First-principles data

* monoclinic ZrO₂ (P2₁/c), carbon–silicon complex (CO–SiZr), charge +3, at a 3-fold site of O, C1 symmetry, local vibrational mode: the 2nd highest of 3, mainly a stretch of O-C: r2SCAN fractional contribution of the defect's carbon atom to the kinetic energy of the mode 0.67, fraction of the mode's kinetic energy on one O atom 1.38 Å from the defect C atom 0.25, fraction of the mode's kinetic energy on one O atom 1.33 Å from the defect C atom 0.04, fractional contribution of the defect's silicon atom to the kinetic energy of the mode 0.02
* ZnTe (F4̄3m), vacancy–hydrogen complex (V_Te–Hᵢ), charge +1, C2v symmetry, local vibrational mode: the 3rd highest of 4 found about its light atoms, a bend or wag of H across its bonds to Zn and Zn: r2SCAN fractional contribution of the defect's hydrogen atom to the kinetic energy of the mode 0.99, vibration angle of the defect's H atom from a ⟨110⟩ direction 0 degrees
* ZB GaAs, oxygen–silicon complex (OAs–SiGa), charge +2, Cs symmetry, local vibrational mode: the highest of 4, shared by the defect's O and Si: r2SCAN fractional contribution of the defect's oxygen atom to the kinetic energy of the mode 0.64, fractional contribution of the defect's silicon atom to the kinetic energy of the mode 0.36, vibration angle of the defect's O atom from a ⟨111⟩ direction 14 degrees
* diamond-cubic Ge (Fd-3m), C on Ge's site next to N on Ge's site, at the measured lattice, charge -3, C1 symmetry, local vibrational mode: the 2nd highest of 5, an asymmetric Ge-C-Ge stretch: r2SCAN fractional contribution of the defect's carbon atom to the kinetic energy of the mode 0.87, fractional contribution of the defect's nitrogen atom to the kinetic energy of the mode 0.07, kinetic energy fraction of the mode localized on a Ge neighbor at 2.05 Å from the defect C 0.04, vibration angle of the defect's C atom from a ⟨111⟩ direction 18 degrees
* 2H-MoS₂, carbon–rhenium complex (CS–ReMo), 2H polytype, at the measured lattice, charge -1, Cs symmetry, local vibrational mode: the 3rd highest of 3: r2SCAN fractional contribution of the defect's carbon atom to the kinetic energy of the mode 0.90, higher of the kinetic energy distribution (KED) fractions for the 2 molybdenum atoms 2.05 Å from the defect's carbon 0.02, kinetic energy fraction of the mode localized on the smaller contributor of the 2 Mo neighbors at 2.05 Å from the defect C 0.02, inclination to the c axis of the motion of the carbon atom in the defect 34 degrees
* wurtzite GaN (P63mc), Be on Ga's site next to Si on Ga's site, charge 0, Cs symmetry, local vibrational mode: the 5th highest of 9, in a phonon gap: r2SCAN fraction of the mode's kinetic energy on one N atom 1.77 Å from the defect Be atom 0.26, fractional contribution of the defect's beryllium atom to the kinetic energy of the mode 0.25, fraction of the mode's kinetic energy on one N atom 1.76 Å from the defect Si atom 0.17, fraction of the mode's kinetic energy on an N atom 1.80 Å from the defect's Be (larger fraction of 2 such atoms) 0.06, fractional contribution to the mode's kinetic energy from the smaller contributor of 2 nitrogen atoms 1.80 Å from the defect's beryllium 0.03, inclination to the c axis of the motion of the beryllium atom in the defect 53 degrees
* C (Fd-3m), interstitial C next to interstitial C, charge -1, C1 symmetry, local vibrational mode: the highest of 9 found about its light atoms, mainly a stretch of C-C: r2SCAN fraction of the mode's kinetic energy on one C atom 1.28 Å from the defect C atom 0.45, squared mass-weighted eigenvector weight on the defect's C having the shorter C-C nearest-neighbor distance 0.42, fraction of the mode's kinetic energy on one C atom 1.43 Å from the defect C atom 0.07, fraction of the mode's kinetic energy on one C atom 1.36 Å from the defect C atom 0.04, angle of the motion from a ⟨110⟩ direction for the defect's C with the shorter distance to its nearest C 15 degrees
* rhombohedral LaAlO₃ (R3̄c), strontium–hydrogen complex (Sr_La–Hᵢ), charge 0, C1 symmetry, local vibrational mode: the 2nd highest of 3, a bend or wag of H across its bond to O: r2SCAN fractional contribution of the defect's hydrogen atom to the kinetic energy of the mode 0.97, inclination to the c axis of the motion of the hydrogen atom in the defect 47 degrees
* B1 MgO, nitrogen–hydrogen complex (N_O–Hᵢ), charge +1, Cs but nearly C3v symmetry, local vibrational mode: the 2nd highest of 3, a bend or wag of H across its bond to N: r2SCAN fractional contribution of the defect's hydrogen atom to the kinetic energy of the mode 0.94, kinetic energy fraction of the mode localized on a Mg neighbor at 1.88 Å from the defect H 0.03, vibration angle of the defect's H atom from a ⟨111⟩ direction 18 degrees
* bixbyite In₂O₃, carbon–titanium complex (CO–TiIn), charge +1, C1 symmetry, local vibrational mode: the highest of 2: r2SCAN fractional contribution of the defect's carbon atom to the kinetic energy of the mode 0.74, fraction of the mode's kinetic energy on one O atom 1.51 Å from the defect C atom 0.14, kinetic energy fraction of the mode localized on a Ti neighbor at 1.94 Å from the defect C 0.07, vibration angle of the defect's C atom from a ⟨111⟩ direction 11 degrees
* HfSiO4 (I41/amd), B on Si's site next to P on Si's site, charge 0, Cs symmetry, local vibrational mode: the 5th highest of 6, in a phonon gap: r2SCAN fractional contribution of the defect's boron atom to the kinetic energy of the mode 0.68, fractional contribution to the mode's kinetic energy from the largest contributor of 4 oxygen atoms 1.51 Å from the defect's boron 0.08, fraction of the mode's kinetic energy on an O atom 1.51 Å from the defect's B (2nd largest fraction among 4 such atoms) 0.04, fractional contribution to the mode's kinetic energy from the 3rd largest contributor of 4 oxygen atoms 1.51 Å from the defect's boron 0.03, mode kinetic energy fraction on the 4th largest contributor of the 4 O neighbours 1.51 Å from the defect's B 0.03, inclination to the c axis of the motion of the boron atom in the defect 78 degrees
* zinc-blende InP, phosphorus–phosphorus complex (PIn–PIn), charge +2, Cs symmetry, local vibrational mode: the 10th highest of 12 found about its light atoms, in a phonon gap: r2SCAN (remark: the defect has a further local mode, which wasn't calculated; further local modes may be missing; may depend on the cell's size and k-points) fraction of the mode's kinetic energy on one P atom 2.29 Å from the defect P atom 0.02, mode localisation by kinetic energy fraction on the more weakly participating of 2 P neighbours 2.28 Å from the defect's P 0.02
* alpha-quartz GeO₂ (P3₁21), aluminum–nitrogen complex (AlGe–NO), charge +1, C1 symmetry, local vibrational mode: the 2nd highest of 5 found about its light atoms, in a phonon gap: r2SCAN fractional contribution of the defect's nitrogen atom to the kinetic energy of the mode 0.75, fraction of the mode's kinetic energy on one O atom 1.34 Å from the defect N atom 0.12, fraction of the mode's kinetic energy on one Al atom 1.98 Å from the defect N atom 0.07, kinetic energy fraction of the mode localized on a Ge neighbor at 1.93 Å from the defect N 0.02, inclination to the c axis of the motion of the nitrogen atom in the defect 85 degrees
* 4H-SiC (P6₃mc), carbon-on-silicon antisite next to vanadium at the silicon position, 4H polytype, charge 0, C1 symmetry, local vibrational mode: the 6th highest of 6, mostly of atoms other than the defect's C, in a phonon gap: r2SCAN fraction of the mode's kinetic energy on one C atom 1.63 Å from the defect C atom 0.27, fraction of the mode's kinetic energy on one C atom 1.68 Å from the defect C atom 0.16, kinetic energy fraction of the mode localized on a C atom near the defect 0.13, fraction of the mode's kinetic energy on one C atom 1.67 Å from the defect C atom 0.10, fractional contribution of the defect's carbon atom to the kinetic energy of the mode 0.02, kinetic energy fraction of the mode localized on a V atom near the defect 0.02
* cubic Y₂O₃, hafnium–nitrogen complex (HfY–NO), charge -1, C1 symmetry, local vibrational mode: the only one, mainly a stretch of Hf-N: r2SCAN fractional contribution of the defect's nitrogen atom to the kinetic energy of the mode 0.76, fraction of the mode's kinetic energy on one O atom 2.86 Å from the defect N atom 0.03, vibration angle of the defect's N atom from a ⟨111⟩ direction 17 degrees
* cubic BAs (F-43m), C on As's site next to a vacancy of B, charge -1, C3v symmetry, local vibrational mode: the 2nd highest of 5, mostly of atoms other than the defect's C, 2-fold degenerate, in a phonon gap: r2SCAN (remark: the ground state's spin is unsure; another spin is lower in r2SCAN) mode KE fraction on one B at 1.63 Å from defect C (max. of 3 values) 0.28, kinetic energy fraction of the mode localized on the 2nd largest contributor of the 3 B neighbors at 1.63 Å from the defect C 0.27, squared amplitude of the normalised mass-weighted eigenvector on a B atom 1.63 Å from the defect C, 3rd largest of 3 such values 0.27